Computed values

At the PET-OMat-S (machine-learned potential) level, MnCo2Pt9 [#123] shows a bulk modulus B of 206 GPa.

According to r²SCAN, TiCu4Cd [F-43m] (on the lattice of ZrCu4Cd) has a bulk modulus B of 109 GPa.

At the r²SCAN level, Zr6RuCd2 [#189] shows a bulk modulus B of 99 GPa.

At the PBEsol level, FePd8Cu2 [#12] shows a bulk modulus B of 195 GPa.

At the HSE06 level, Al8P5As3 [#38] shows a bulk modulus B of 85 GPa.

According to SevenNet-0 (machine-learned potential), Hf3WO8 [#115] has a bulk modulus B of 157 GPa.

According to PET-OMAD-S (machine-learned potential), SrBa3Au4 [P3m1] has a bulk modulus B of 23 GPa.

According to LDA, SnSe2 [#166] (in the ZrSe2 lattice) has a bulk modulus B of 37 GPa.

According to PBEsol, KInBiH [#156] has a bulk modulus B of 20 GPa.

According to PET-MAD-S 1.6 (machine-learned potential), Ir4AgGa3 [#123] has a bulk modulus B of 207 GPa.

According to MACE-MPA-0 (machine-learned potential), CaIrFeP2 [#119] has a bulk modulus B of 86 GPa.

According to PBEsol, Sr3Al [#123] has a bulk modulus B of 18 GPa.

According to PET-OMat-S (machine-learned potential), Ga4Al4P5As3 [#156] has a bulk modulus B of 72 GPa.

At the PET-OMAD-S+D3(BJ) (machine-learned potential) level, Al3B4P5As2 [#44] shows a bulk modulus B of 119 GPa.

At the PET-OMat-S (machine-learned potential) level, TbFe4Au [F-43m] shows a bulk modulus B of 117 GPa.

At the r²SCAN level, Mn2Pd3Au3 [Pmmm] shows a bulk modulus B of 156 GPa.